We ran r²SCAN on RuFe2ZnC (space group P4/mmm, #123) (+3.6% strain along [001], no Poisson relaxation) and found that its net magnetic moment μ is 0.92 Bohr magnetons per atom.